First-principles data

## C40 tantalum disilicide, Sb incorporated on the Ta sublattice, 11.1% Sb doping
GGA-PBEsol results
density of states within about 0.4 eV of the Fermi level: 0.316 states/eV per atom

## SrMg8Ir4 (I4/mmm)
HISS results
density of states within about 0.4 eV of the Fermi level: 0.411 states/eV per atom

## Ca2Ag4Al5 (Fmmm), Sn substituting for Al (site 3 of 3), 1 in 15
r2SCAN+rVV10 results
density of states within about 0.4 eV of the Fermi level: 0.296 states/eV per atom

## tetragonal GaLaNPd (P4/nmm, tetragonal), neutral Ga vacancy, 32 atoms per supercell
GGA-PBEsol results
density of states within about 0.4 eV of the Fermi level: 0.331 states/eV per atom

## monoclinic Ba6F2NO3 (C2/m, monoclinic)
HSE12 results
density of states within about 0.4 eV of the Fermi level: 0.172 states/eV per atom

## hexagonal Fe2Mg (P6_3/mmc, hexagonal), neutral Fe-on-Mg antisite defect, 36 atoms per supercell
GGA-PBEsol results
density of states within about 0.4 eV of the Fermi level: 1.009 states/eV per atom
spin polarisation near the Fermi level: -8.48 %
net spin moment of the cell: 41.33 μB
largest spin moment on one atom: 2.782 μB

## rhombohedral Mo2Ti2V (R-3m, rhombohedral), Nb incorporated on the Ti sublattice, site fraction 1/14
HSE results
density of states within about 0.4 eV of the Fermi level: 0.859 states/eV per atom

## tetragonal BaBiCaCuO5 (P4mm, tetragonal)
optB88-vdW results
remark: doubtful
density of states within about 0.4 eV of the Fermi level: 0.195 states/eV per atom

## C38-type manganese aluminum germanide, Cr incorporated on the Mn sublattice, site fraction 1/8
r²SCAN results
density of states within about 0.4 eV of the Fermi level: 0.308 states/eV per atom
spin polarisation near the Fermi level: 27.24 %
net spin moment of the cell: 17.83 μB
largest spin moment on one atom: 2.600 μB

## hcp Pd (P63/mmc)
LDA results
density of states within about 0.4 eV of the Fermi level: 1.923 states/eV per atom

## orthorhombic AlAu3Ga4Y2 (C222, orthorhombic), Zr incorporated on the Y sublattice, site fraction 1/6
HSE results
density of states within about 0.4 eV of the Fermi level: 0.298 states/eV per atom

## orthorhombic AgCu2Ir8Pt (Imm2, orthorhombic)
LDA results
density of states within about 0.4 eV of the Fermi level: 1.235 states/eV per atom

## orthorhombic Al3PtRhRu (Amm2, orthorhombic), neutral Rh-on-Pt antisite defect, 24 atoms per supercell
r2SCAN-L results
density of states within about 0.4 eV of the Fermi level: 0.215 states/eV per atom

## Sc2Ti2SiGe (Imma)
GGA-PBEsol results
density of states within about 0.4 eV of the Fermi level: 0.909 states/eV per atom
energy of mixing from ScTiSi and ScTiGe in the P4/nmm structure: 0.157 meV/atom

## tetragonal Cr3V (P4/mmm, tetragonal), Mn incorporated on the vanadium sublattice, site fraction 1/8
HSE results
density of states within about 0.4 eV of the Fermi level: 0.418 states/eV per atom

## Mn3Si4 (I4/mmm)
HSE12s results
density of states within about 0.4 eV of the Fermi level: 0.236 states/eV per atom
spin polarisation near the Fermi level: -34.37 %
largest spin moment on one atom: 2.985 μB

## CrPt4Cu3 (C2/m), Au substituting for Cu (next to 4 Cr and 8 Pt), 1 in 12
GGA-PBEsol results
density of states within about 0.4 eV of the Fermi level: 0.756 states/eV per atom
net spin moment of the cell: 10.94 μB
largest spin moment on one atom: 2.493 μB

## tetragonal Fe2RhZr3 (P4/mmm, tetragonal)
r2SCAN+rVV10 results
density of states within about 0.4 eV of the Fermi level: 0.674 states/eV per atom
spin polarisation near the Fermi level: 1.60 %
largest spin moment on one atom: 1.610 μB

## A15 IrTi3, Zn incorporated on the Ir sublattice, site fraction 1/8
GGA-PBEsol results
density of states within about 0.4 eV of the Fermi level: 1.287 states/eV per atom

## hexagonal Pt2Sn3 (P6_3/mmc, hexagonal), Re incorporated on the Sn sublattice (6-fold site), 16.7% Re doping
TM results
density of states within about 0.4 eV of the Fermi level: 0.373 states/eV per atom
spin polarisation near the Fermi level: 12.80 %
net spin moment of the cell: 1.557 μB
largest spin moment on one atom: 1.419 μB

## α′-CoFe, Au incorporated on the Fe sublattice, site fraction 1/16
r²SCAN results
density of states within about 0.4 eV of the Fermi level: 0.343 states/eV per atom
spin polarisation near the Fermi level: -18.85 %
net spin moment of the cell: 72.45 μB
largest spin moment on one atom: 3.083 μB

## trigonal Al2C2Hf3V (P3m1, trigonal), neutral Al vacancy (next to 6 Al and 6 Hf), 32 atoms per supercell
GGA-PBEsol results
density of states within about 0.4 eV of the Fermi level: 0.533 states/eV per atom
spin polarisation near the Fermi level: 2.00 %
largest spin moment on one atom: 0.033 μB

## trigonal Mn8Nb3W (P3m1, trigonal), Cu incorporated on the Mn sublattice (site 2 of 4), site fraction 1/24
LDA results
density of states within about 0.4 eV of the Fermi level: 1.333 states/eV per atom

## monoclinic Ge2Ir (C2/m, monoclinic), neutral Ge vacancy (site 3 of 3), 36 atoms per supercell
HSE12 results
density of states within about 0.4 eV of the Fermi level: 0.286 states/eV per atom